Computed values

Crystal & Space group & System & Functional & Result & experiment \\
\hline
RhPd2 & C2/m, monoclinic & ε_[100] = -2.25%, uniaxial & PET-MAD-S 1.6 (machine-learned potential) & energy relative to the unstrained cell 4.834 meV/atom; uniaxial stress, positive in tension -4.723 GPa & - \\
SnGe2Te3 & Cm, monoclinic & ε_biax = -2% in the (100) plane & PBE & longest distance from Te to its first shell of neighbours 3.501 Å; strain normal to the (100) plane 0.643 % & - \\
TiAsCl & P3m1, trigonal & +1% biaxial strain in (0001), no Poisson relaxation & LDA & energy relative to the unstrained cell 1.739 meV/atom; mean in-plane stress, positive in tension 1.394 GPa & - \\
TaNbCN & Cm, monoclinic & - & rev-vdW-DF2 & volume 11.2 Å³/atom & - \\
Ba2Hf2P3Cl3 & P-6m2, hexagonal & ε_biax = -4.5% in the (0001) plane & PBEsol & volume 22.2 Å³/atom & - \\
LuAlO3 & C2/m, monoclinic & - & r2SCAN & calculated smallest direct gap 4.878 eV & - \\
GeSnSTe & P4/mmm, tetragonal & - & LDA & formation energy -0.15 eV/atom & - \\
CrPAs & C2/m, monoclinic & under +3% shear between [010] and [001] & PBE & density of states within about 0.2 eV of the Fermi level 0.305 states/eV per atom; energy relative to the unstrained cell 3.168 meV/atom; shear stress 2.445 GPa & - \\
HfPtSe4 & P2/m, monoclinic & - & HSE06 & calculated band gap 0.52 eV & - \\
BN & P-6m2, hexagonal & ε_[11-20] = -0.5%, uniaxial & LDA & lowest optical phonon at the zone centre (negative if imaginary) 63.65 cm⁻¹ & - \\
wurtzite AlSb & P63mc & +1.6% biaxial strain in the (0001) plane & GW (G0W0@PBE) & calculated smallest direct gap 1.206 eV & unstrained AlSb (zincblende, F-43m): smallest direct gap 2.22 eV (298 K, electroreflectance) \\
TiMo2Ni9 & R3m, rhombohedral & ε_[0001] = +1%, uniaxial & LDA & density of states within about 0.4 eV of the Fermi level 0.854 states/eV per atom & - \\
Ba2TiNbS6 & P-3m1, trigonal & -2.4% [1-100] uniaxial strain, lateral dimensions fixed & CHGNet 0.3.0 (machine-learned potential) & energy relative to the unstrained cell 2.088 meV/atom; uniaxial stress, positive in tension -1.230 GPa & - \\
TaNb2CN2 & Immm, orthorhombic & ε_biax = -1.5% in the (001) plane & MACE-MPA-0 (machine-learned potential) & volume 11.0 Å³/atom & - \\
RuMoN2 & R-3m, rhombohedral & pressurized to 4 GPa & LDA & density of states within about 0.2 eV of the Fermi level 0.664 states/eV per atom; mean Fermi velocity 4.802 10⁵ m/s & - \\
InAlAsP & Pmn2_1, orthorhombic & - & PBEsol & volume 24.1 Å³/atom & - \\